First-principles data

Compound  Symmetry  Theory  Electron effective mass [m_0]
BaAg$_2$S$_2$  P$\bar{3}$m1  DFT (r2SCAN)  0.23
CsMoH2Br8  P-1  r²SCAN+U+rVV10  1.50
Ba₂Cu₃ErO₆  P4/mmm, No. 123  DFT (r2SCAN)  1.00
Ga27As26N  F-43m  DFT (r2SCAN)  0.06
K$_2$Cr$_4$O$_{13}$  Pc  DFT (r2SCAN)  16.00
Li$_6$MnBr$_8$  Fm$\bar{3}$m  r²SCAN+U  8.90
NaZnMoO$_4$(OH)  Pnma  DFT (r2SCAN)  2.50
Tl$_6$In$_3$Br$_{14}$  P3  r²SCAN+rVV10  19.00
Bi$_2$CoO$_5$  C2/c  r²SCAN+U  0.74
CuCr$_2$O$_6$  P$\bar{1}$  r²SCAN+U  3.40
C5H5Ag2Cl2NS  P21/c  r²SCAN+rVV10  6.20
RuC$_4$O$_4$  Ibam  r²SCAN+rVV10  2.30
MgTc$_2$O$_8$  P$\bar{3}$m1  r²SCAN+rVV10  4.20
BaAl(BO3)F2  P63/m  DFT (r2SCAN)  0.47
KYb(SO$_4$)$_2$  P$\bar{1}$  DFT (r2SCAN)  42.00
Rb$_2$Pt$_3$NpS$_6$  Fmmm  r²SCAN+rVV10  11.00